Calculated properties

Q: What does r2SCAN+rVV10 give for MgZn3O4 [Pmn2_1, no. 31]?
A: The total magnetic moment per atom is 0.00 μB/atom.

Q: What does DFT (r2SCAN) give for sodium hexafluorohafnate [P321, no. 150]?
A: The total magnetic moment per atom is 0.00 μB/atom.

Q: What does DFT (r2SCAN) give for NaCdF3 [R3c, no. 161]?
A: The total magnetic moment per atom is 0.00 μB/atom.

Task: estimate the r2SCAN+rVV10 result for Bi3O2S2Cl [I4mm, no. 107].
Answer: total magnetic moment per atom 0.00 μB/atom